[rev-vdW-DF2] bare rutile TiO2(110), ordered monolayer of the thiol C6H6S (R-SH → RS* + H*, R = phenyl, H* on a surface anion), 2.61 molecules per nm², 1 per cell (remark: this kind of calculation missed its lab check; sensitive to the slab's thickness): monolayer thickness d between the uppermost atoms of the uncoated substrate and of the molecules, neglecting H = 3.7 Å